[r²SCAN+D3(BJ)+SOC] Nb₈Sc (space group I4/mmm): DOS within ~0.4 eV of E_F = 1.306 states/eV per atom
[DFT-r2SCAN] ordered Hf₀.₂₅Zr₀.₇₅Zn₂ (space group P3m1), neutral vacancy on the zirconium sublattice (V_Zr) (next to 1 Hf, 12 Zn and 3 Zr), 36-atom cell: DOS within ~0.4 eV of E_F = 0.808 states/eV per atom
[DFT (LDA)] CsH6AsC2Se2 (space group C2/c), neutral As vacancy, 48-atom cell: theoretical ε(lowest unoccupied) − ε(highest occupied) = 0.419 eV
[DFT-HSE06] VAgBaTe₃ (space group P2₁/m), (010) surface, 8.5 Å film: CBM depth below vacuum = 4.17 eV